Computed values

| crystal | symmetry | case | method | remark | result |
|---|---|---|---|---|---|
| Mg1 O1 | - | nearest-neighbor Al_Mg–H_i pair, charge +1, spin 1/2, about Cs symmetry, nucleus: Mg with 1 H at 1.91 Å and 6 O at 2.08 to 2.18 Å, 1.91 Å from the atom with the most spin | r²SCAN on HSE06 geometries | this charge is never the stable one | magnesium-25 quadrupole coupling constant eQV_zz/h -0.82 MHz; spin-up minus spin-down electron count in the atom's Voronoi cell -0.003 electrons |
| cubic BN | - | nearest-neighbor C_N–Mg_B pair, charge +1, spin 1/2, about C1 symmetry, nucleus: Mg with 3 N at 1.86 to 1.93 Å and 1 C at 1.92 Å, part of the defect, 1.93 Å from the atom with the most spin | DD-PBE0 on HSE06 geometries | probably depends on the cell's size | magnesium-25 quadrupole coupling constant eQV_zz/h 14.1 MHz; spin-up minus spin-down electron count in the atom's Voronoi cell 0.018 electrons |
| Ga1 P1 | - | nearest-neighbor Mg_Ga–O_P pair, charge -1, spin 1/2, about Cs symmetry, nucleus: Mg with 1 O at 2.00 Å and 3 P at 2.53 to 2.54 Å, part of the defect, 3.41 Å from the atom with the most spin | PBEsol on HSE06 geometries | - | magnesium-25 quadrupole coupling constant eQV_zz/h -9.11 MHz; spin-up minus spin-down electron count in the atom's Voronoi cell 0.040 electrons |
| 4H-SiC | P63mc | nearest-neighbor Mg_Si–P_Si pair, 4H polytype, charge 0, spin 1/2, on the quasi-cubic site of Si and the quasi-cubic site of Si, about C1 symmetry, nucleus: Mg with 4 C at 2.06 to 2.19 Å, part of the defect, 2.19 Å from the atom with the most spin | hybrid DFT (HSE06) | - | magnesium-25 quadrupole coupling constant eQV_zz/h 16.8 MHz; electric field gradient asymmetry parameter 0.34; spin-up minus spin-down electron count in the atom's Voronoi cell 0.051 electrons; PAW-sphere s spin population of the atom -0.002 electrons; integrated p spin density inside the atomic PAW sphere 0.015 electrons; atomic d spin population ρd (PAW sphere) 0.006 electrons |
| Al1 N1 | - | nearest-neighbor Ge_Al–Mg_Al pair, charge +1, spin 1/2, about Cs symmetry, nucleus: Mg with 4 N at 1.99 to 2.20 Å, part of the defect, 2.2 Å from the atom with the most spin | hybrid DFT (HSE06) | - | magnesium-25 quadrupole coupling constant eQV_zz/h 20.7 MHz; electric field gradient asymmetry parameter 0.24; spin-up minus spin-down electron count in the atom's Voronoi cell 0.028 electrons; PAW-sphere s spin population of the atom -0.003 electrons; integrated p spin density inside the atomic PAW sphere 0.008 electrons; atomic d spin population ρd (PAW sphere) 0.005 electrons |
| Hf1 O4 Zr1 | Pc | nearest-neighbor C_O–Mg_Hf pair, polar orthorhombic phase, Hf and Zr in alternate (001) planes, charge +1, spin 1/2, on the O site with 2 Hf and 1 Zr at a mean 2.11 Å, about C1 symmetry, nucleus: Mg with 6 O at 1.95 to 2.31 Å and 1 C at 2.23 Å, part of the defect, 2.23 Å from the atom with the most spin | r²SCAN on HSE06 geometries | this charge is never the stable one | magnesium-25 quadrupole coupling constant eQV_zz/h -8.87 MHz; spin-up minus spin-down electron count in the atom's Voronoi cell 0.018 electrons |
| beta-Ga2O3 | C2/m | nearest-neighbor In_Ga–Mg_Ga pair, charge 0, spin 1/2, on the Ga site with 6 O at a mean 2.00 Å and the Ga site with 6 O at a mean 2.00 Å, about C1 symmetry, nucleus: Mg with 6 O at 1.97 to 2.16 Å, part of the defect, 2.13 Å from the atom with the most spin | DD-PBE0 on HSE06 geometries | - | magnesium-25 quadrupole coupling constant eQV_zz/h 6.88 MHz; spin-up minus spin-down electron count in the atom's Voronoi cell -0.004 electrons |
| α-Al2O3 | - | nearest-neighbor Mg_Al–Mg_Al pair, charge -1, spin 1/2, about C1 symmetry, nucleus: Mg with 6 O at 1.95 to 2.06 Å, part of the defect, 2.02 Å from the atom with the most spin | PBEsol on HSE06 geometries | - | magnesium-25 quadrupole coupling constant eQV_zz/h 3.55 MHz; spin-up minus spin-down electron count in the atom's Voronoi cell -0.001 electrons |
| bixbyite In2O3 | Ia-3 | nearest-neighbor Mg_In–Mg_In pair, charge -1, spin 1/2, on the In site with 6 O at a mean 2.18 Å and the In site with 6 O at a mean 2.19 Å, about C1 symmetry, nucleus: Mg with 6 O at 2.10 to 2.18 Å, part of the defect, 2.1 Å from the atom with the most spin | r²SCAN on HSE06 geometries | this charge is never the stable one; the sign means little, as η is near 1 | magnesium-25 quadrupole coupling constant eQV_zz/h 4.38 MHz |
| Hf1 O2 | Pca21 | nearest-neighbor Mg_Hf–N_O pair, charge +2, spin 1/2, on the O site with 3 Hf at a mean 2.10 Å, about C1 symmetry, nucleus: Mg with 6 O at 1.93 to 2.36 Å and 1 N at 2.29 Å, part of the defect, 2.29 Å from the atom with the most spin | DD-PBE0 on HSE06 geometries | the electron may be partly the host's own | magnesium-25 quadrupole coupling constant eQV_zz/h 12.7 MHz; spin-up minus spin-down electron count in the atom's Voronoi cell 0.004 electrons |